Calculated properties

Compound, Symmetry, Case, Method, Remark, Result, lab value
Ta7Co, I4/mmm, -, PET-OMat-S (machine-learned potential), -, lowest optical phonon frequency at Γ (imaginary shown as negative) 97.16 cm-1, -
PdSnS, Pca2_1, -, PBEsol, -, lowest optical phonon frequency at Γ (imaginary shown as negative) 82.36 cm-1, -
AgCuCoSn, Pmmm, -, PET-OMAD-S (machine-learned potential), -, lowest optical phonon frequency at Γ (imaginary shown as negative) 86.56 cm-1, -
YbNiIn5, P4/mmm, -, MACE-MPA-0 (machine-learned potential), -, lowest optical phonon frequency at Γ (imaginary shown as negative) 59.15 cm-1, -
Li2CdSiSe2Te2, Fmm2, -, MACE-MPA-0 (machine-learned potential), -, lowest optical phonon frequency at Γ (imaginary shown as negative) 42.01 cm-1, -
Ti4MnAg3, P4/mmm, -, MACE-MPA-0 (machine-learned potential), -, lowest optical phonon frequency at Γ (imaginary shown as negative) 47.48 cm-1, -
YInTi2O7, Imma, -, HSE06, -, lowest optical phonon frequency at Γ (imaginary shown as negative) -113.5 cm-1, -
Mn5Sn6, Immm, -, PBEsol, not the ground state, lowest optical phonon frequency at Γ (imaginary shown as negative) -28.55 cm-1, -
AlB2-type HfB2, P6/mmm, +3% uniaxial strain along [0001], r2SCAN, -, lowest optical phonon frequency at Γ (imaginary shown as negative) 426.0 cm-1, -
TiNbO4, C2/m, -, SevenNet-0 (machine-learned potential), -, lowest optical phonon frequency at Γ (imaginary shown as negative) 93.38 cm-1, -
NbMn4Co, F-43m, -, PBEsol, -, lowest optical phonon frequency at Γ (imaginary shown as negative) 143.5 cm-1, -
La2Mn3ZnSi4, P-4m2, -, SevenNet-l3i5 (machine-learned potential), -, lowest optical phonon frequency at Γ (imaginary shown as negative) 75.96 cm-1, -
RbCuMgS2, Cmme, -, PET-OMAD-S (machine-learned potential), -, lowest optical phonon frequency at Γ (imaginary shown as negative) -37.00 cm-1, -
La2Mo2C3, C2/m, -, PET-MAD-S 1.6 (machine-learned potential), -, lowest optical phonon frequency at Γ (imaginary shown as negative) 87.79 cm-1, -
naphthalene (C10H8), -, P = 0.5 GPa, r2SCAN+D3(BJ), -, lowest optical phonon frequency at Γ (imaginary shown as negative) 67.86 cm-1, -
Ga5BN5P, Cm, -, PET-MAD-S 1.6 (machine-learned potential), -, lowest optical phonon frequency at Γ (imaginary shown as negative) -307.8 cm-1, -
Rb2CuCl3, I4/mmm, -, PBEsol, -, "lowest optical phonon frequency at Γ (imaginary shown as negative) -98.35 cm-1; relative permittivity ε_r (electronic contribution, averaged over directions) 3.021; static refractive index n(0) averaged over directions 1.738; n_e − n_o 0.075", -
C22H18O2, P-1, at 0.5 GPa, rVV10, -, lowest optical phonon frequency at Γ (imaginary shown as negative) 45.74 cm-1, -
BaSrTi2O6 (BST 50/50), P4mm, under biaxial strain of +0.8% in the (001) plane, PBEsol, -, "lowest optical phonon frequency at Γ (imaginary shown as negative) -149.0 cm-1; relative permittivity ε_r (electronic contribution, averaged over directions) 6.415; static refractive index n(0) averaged over directions 2.533; n_e − n_o -0.039", "Ba0.5Sr0.5TiO3 (alloy, Pm-3m): electronic permittivity 5.48 (298 K, square of refractive index, film deposited at 50% OMR, refractive index squared), refractive index 2.37 (film, at 600 nm, 298 K)"
Be3Cd3SeTe5, P3m1, -, PBEsol, -, lowest optical phonon frequency at Γ (imaginary shown as negative) 21.17 cm-1, -
Hf3Ta3In2, I4mm, -, PBEsol, -, lowest optical phonon frequency at Γ (imaginary shown as negative) 66.62 cm-1, -
Au5Cu4Bi, P3m1, -, PET-OMAD-S (machine-learned potential), -, lowest optical phonon frequency at Γ (imaginary shown as negative) 33.82 cm-1, -
Zr2FeN, P6_3/mmc, -, r2SCAN, doubtful, lowest optical phonon frequency at Γ (imaginary shown as negative) 60.90 cm-1, -
Pt5Ni7, P2, -, MACE-MPA-0 (machine-learned potential), -, lowest optical phonon frequency at Γ (imaginary shown as negative) 62.03 cm-1, -